DFT results

- gaseous Ni(SiH2Cl)Cl: ωB97M-V//ωB97X-D3(BJ) (remark: a species has a lower, rearranged form) singlet–triplet gap (ET − ES) 24.0 kJ mol⁻¹
- amorphous In-Zn oxide (In:Zn = 1:2), H that isn't a hydroxyl's at interstitial H (charge 0; with a neutral H atom or a hole on O): LAK on r2SCAN geometries (remark: a learned potential made the glass; such forms are almost never the stable ones; some sites aren't minima in HSE06; most sites ionize in HSE06) ⟨a_iso(¹H)⟩ over 12 sites 652 MHz, A_iso(¹H) (min. of 12 sites) 295 MHz, max. a_iso(¹H) over 12 sites 1186 MHz, standard deviation (1σ) of the ¹H isotropic hyperfine coupling constant over 12 sites 214 MHz, isotropic ¹H hyperfine coupling (mean over the 4 sites where it's bonded to 1 In and 1 Zn) 656 MHz, isotropic ¹H hyperfine coupling (mean over the 4 sites where it's bonded to 2 Zn) 485 MHz
- vacant N site close to the coherent, pseudomorphic Al₀.₂₅Ga₀.₇₅N/GaN(0001) interface, 4.2 Å into the GaN from interface 1 (Ga-face (0001) GaN against Al₀.₂₅Ga₀.₇₅N), site bonded to 4 Ga: HISS (remark: one site in one model; a metastable level in HSE06; the same calculation in HSE06 missed its lab check) (+3/+2) charge transition level above the VBM of GaN 0.93 eV, (+2/+1) charge transition level above the VBM of GaN 0.87 eV
- the aqueous equilibrium C4H5O6⁻ ⇌ C4H4O6²⁻ + H⁺, ligand, in any protonation state: L-tartrate: DLPNO-CCSD(T)/CBS//B3LYP-D4 plus ωB97M-V/SMD solvation with no outer waters and a literature proton hydration energy (remark: the same calculation in ωB97M-V/SMD missed its lab check; the method's mean absolute error on like measurements is 3.2 log units) pK_a at 25 °C 6.4
- clean InP(001)-(2×4) in the mixed-dimer model, neutral Bi atom on P's site, in-plane supercell area 2.77 nm²: rev-vdW-DF2//r2SCAN+rVV10 (remark: r2SCAN+rVV10 missed its lab check) segregation energy from the seventh atomic layer to the top atomic layer (negative if favourable) -1.24 eV, segregation energy from the seventh atomic layer to the third atomic layer (negative if favourable) -0.59 eV, segregation energy from the seventh atomic layer to the fifth atomic layer (negative if favourable) -0.15 eV
- adsorbate-free Cu(111), Zn atom (in CH3Zn; bonded to C, and to 3 Cu of the surface) of reacted ZnMe2 (split into CH3Zn (on Cu) and CH3 (on Cu)), surface concentration Γ = 1.14 nm⁻²: RPBE ΔSCF on r2SCAN+rVV10 geometries (remark: not checked against measurements; other products may be lower) core-level Zn 2p3/2 binding-energy shift (relative to Zn bonded to 2 C in gaseous ZnMe2, after adding the adsorbate-free surface's work function) -2.66 eV
- the gas-phase reaction MgBr → Mg + Br: PBE0-D3(BJ) R(Mg-Br_LG) in the reactant, LG = leaving group 2.363 Å, total Wiberg-Mayer bond index to the leaving ligand 0.39, relaxed force constant of the bond that breaks 145 N/m, QTAIM charge of the leaving ligand in the reactant -0.85 e, electronic dissociation energy to frozen fragments 280 kJ mol⁻¹
- amorphous In-Ga-Zn oxide (In:Ga:Zn = 2:1:1), O atom (bonded to 2 Ga and 1 Zn; 3.89 Å from the defect) at interstitial H (charge +1; as a hydroxyl; nearest metals Zn at 2.3 Å, Ga at 2.4 Å, Zn at 2.9 Å, Zn at 3.0 Å and In at 3.0 Å): LAK on r2SCAN geometries (remark: such values missed their lab check; a learned potential made the glass; the structure isn't a minimum in HSE06) ¹⁷O C_Q 4.50 MHz
- amorphous ZrO₂ with one added Na atom, net charge +1, mean of per-cell minimum-energy sites: r2SCAN meta-GGA (remark: this method missed its lab check; a learned potential made the glass) dNN of Na 2.23 Å
- Hf₀.₅Zr₀.₅O₂ (polar orthorhombic Pca2₁) doped with La on 6.25% of the cation sublattice and charge-balanced by vacancies on 1.56% of O sites, (111) thin film under -2% biaxial strain, one quasirandom Hf₁₅Zr₁₅La₂O₆₃ supercell: r2SCAN+rVV10 (remark: not checked against measurements) mean static dielectric constant at fixed strain 24.6, static relative permittivity εr along the film normal at constant strain 28.0, tr(ε∞)/3 4.87, static dielectric constant along the long a axis at fixed strain 23.9, κ along b (static, fixed strain) 23.8, static dielectric constant parallel to the polarization axis c at constant strain 26.0
- indium phosphide, tin substituting for indium (Sn_In), charge state +1: r2SCAN meta-GGA on-site IFC of Sn (isotropic) 10.8 eV/Å²
- reaction [Co(H₂O)₆]²⁺ + S₂O₃²⁻ ⇌ [Co(S₂O₃)(H₂O)₅] + H₂O in aqueous solution, ligand, in any protonation state: thiosulfate: PBE0-D3(BJ)/SMD//B3LYP-D4 with 12 explicit outer waters (remark: the same calculation in ωB97M-V/SMD missed its lab check; the method's mean absolute error on like measurements is 2.2 log units) log K for binding at 25 °C 8.0
- reaction AlCl₂(NiPr₂)(g) → AlCl₂(g) + NiPr₂(g): r2SCAN-D4//ωB97X-D3(BJ) (remark: not checked against measurements) BDE(0 K) 3.61 eV
- Pd₅CdAs (P4/mmm, tetragonal), structure optimized with r2SCAN: r2SCAN + Boltzmann transport with a constant relaxation time (remark: this method missed its lab check on Hall coefficients for a constant mean free path; a component's sign depends on the scattering that is assumed) low-field Hall coefficient R0 for H ∥ a at T = 295 K 1.44 ×10⁻¹⁰ m³/C, low-field ordinary Hall coefficient RH at 295 K for B ∥ c -1.31 ×10⁻¹⁰ m³/C, ordinary Hall effect (OHE) coefficient averaged over orientations at 295 K (weak field, negative for electrons) 0.522 ×10⁻¹⁰ m³/C
- 4H-SiC(0001) with 1 ML of OH (one atop each surface Si), reaction O-H* + Hf(NMe2)4 → O-Hf(NMe2)3* + HNMe2 (with further changes of bonds; Hf(NMe2)4 = tetrakis(dimethylamido)hafnium), 0.98 nm² supercell, gas pressure 10 Pa: transition-state theory on HSE06-D3(BJ)//r2SCAN+rVV10 (remark: r2SCAN+rVV10 missed its lab check on sticking probabilities; no saddle was found; on the hexagonally stacked one of this polytype's two terraces) lg of the reactive collision probability at the surface at 250 °C -1.4
- rocksalt MgO/CaO (001) superlattice, alternating 2 and 2 cation planes, zero stress: r2SCAN+rVV10 (remark: not checked against measurements) energy relative to 0.5 rock-salt MgO + 0.5 rock-salt CaO 237.4 meV per formula unit